Computed values

With r2SCAN, we obtain for CaPt2Al3 in C2/m a real part of the dielectric function at 633 nm of -12 and an imaginary part of the dielectric function at 633 nm of 14.